First-principles data

clinopyroxene CaZnGe2O6 (space group C2/c) by r2SCAN → formation energy -2.15 eV atom⁻¹
orthorhombic GaGe3LaRh6 (space group Amm2) by r2SCAN → average volume per atom 15.8 Å³ per atom